Simulation summary

rev-vdW-DF2 predicts that solid Hf(C13H14Si)(NMe2)2 (C13H14Si has SMILES c1c[cH-]c([Si]2(c3cc[cH-]c3)CCC2)c1) (hypothetical P-1 molecular crystal with 2 formula units in the primitive cell, packing taken from the Zr analog) has a Hf-N bond length (avg.) of 2.077 Å, a Hf-C bond length (avg.) of 2.554 Å, a minimum intermolecular C–H distance of 2.71 Å, a minimum intermolecular H–H distance of 2.20 Å and a minimum intermolecular C–C distance of 3.37 Å.